Calculated properties

With r²SCAN+rVV10, we obtain for TbSn3Bi5 (space group P3m1, No. 156) a volumetric mass density of 8.31 g/cm3, an energy relative to competing phases of 126 meV per atom and an electronic density of states at the Fermi level N(EF) of 0.57 per eV per atom.

Calculations on HgTeS3 (space group P31, No. 144) with r2SCAN yield a volumetric mass density of 5.28 g/cm3 and an energy of cohesion of 2.36 eV atom⁻¹.

With r2SCAN, we obtain for ScTiNbO6 (space group P-421m, No. 113) (spin-unpolarized) a volumetric mass density of 4.58 g/cm3 and an energy of cohesion of 6.89 eV atom⁻¹.

Calculations on InSnSb (space group P3m1, No. 156) with r²SCAN+rVV10 yield a volumetric mass density of 6.83 g/cm3, an energy of cohesion of 2.99 eV atom⁻¹ and an electronic density of states at the Fermi level N(EF) of 0.355 per eV per atom.

With r2SCAN, we obtain for CuW2O6 (space group P21/c) a volumetric mass density of 7.44 g/cm3, an energy relative to competing phases of 77 meV per atom, an energy of cohesion of 6.08 eV atom⁻¹ and an electronic density of states at the Fermi level N(EF) of 0.10 per eV per atom.

Calculations on MgSiTeO5 (space group Cmcm, No. 63) with r²SCAN+rVV10 yield a volumetric mass density of 4.17 g/cm3, an energy relative to competing phases of 218 meV per atom and an energy of cohesion of 5.09 eV atom⁻¹.

With r²SCAN+U+rVV10, we obtain for CuFe2O2F4 (space group P42/mnm, No. 136) a volumetric mass density of 4.81 g/cm3 and an energy relative to competing phases of 38 meV per atom.

With r²SCAN+rVV10, we obtain for Fr3NaPt2Sb4 (space group Amm2, No. 38) a volumetric mass density of 6.96 g/cm3.

With r2SCAN, we obtain for Fe3Au (space group Pm-3n) a volumetric mass density of 11.05 g/cm3, an energy relative to competing phases of 91 meV per atom, an energy of cohesion of 4.26 eV atom⁻¹ and an electronic density of states at the Fermi level N(EF) of 0.43 per eV per atom.

Calculations on Mn3Ge (space group Pm-3n) with r2SCAN yield a volumetric mass density of 7.03 g/cm3, an energy relative to competing phases of 74 meV per atom, an energy of cohesion of 3.47 eV atom⁻¹ and an electronic density of states at the Fermi level N(EF) of 0.58 per eV per atom.

With r2SCAN, we obtain for ZrW (space group P321, No. 150) a volumetric mass density of 11.63 g/cm3, an energy relative to competing phases of 23 meV per atom, an energy of cohesion of 6.91 eV atom⁻¹ and an electronic density of states at the Fermi level N(EF) of 0.57 per eV per atom.

Calculations on rutile TiO2 (space group P42/mnm) with r²SCAN+rVV10 yield a volumetric mass density of 4.28 g/cm3 and an energy of cohesion of 6.91 eV atom⁻¹. Experiment gives TiO2 (P42/mnm) a density of 4.17 g/cm³ (rutile, given as specific gravity) and a cohesive energy of 6.6 eV per atom (rutile).

With r²SCAN+rVV10, we obtain for Ag2Nb2S5 (space group P21/m, No. 11) a volumetric mass density of 5.53 g/cm3, an energy relative to competing phases of 11 meV per atom and an energy of cohesion of 4.78 eV atom⁻¹.

Calculations on Co3(AsO4)2 (space group R-3m) with r²SCAN+U yield a volumetric mass density of 5.37 g/cm3 and an energy relative to competing phases of 29 meV per atom. Experiment gives Co3(AsO4)2 (P21/c) a density of 5.2 g/cm³ (single crystal, X-ray density, X-ray diffraction).

Calculations on LiMnAs (space group F-43m, No. 216) with r²SCAN+rVV10 yield a volumetric mass density of 4.26 g/cm3, an energy relative to competing phases of 52 meV per atom and an energy of cohesion of 3.36 eV atom⁻¹. As measured, LiMnAs (LiMnP type, P4/nmm) has a density of 4.02 g/cm³ (measured density).

With r2SCAN, we obtain for ZrFe5Ge (space group Cmcm, No. 63) a volumetric mass density of 7.90 g/cm3, an energy relative to competing phases of 212 meV per atom, an energy of cohesion of 4.75 eV atom⁻¹ and an electronic density of states at the Fermi level N(EF) of 0.61 per eV per atom.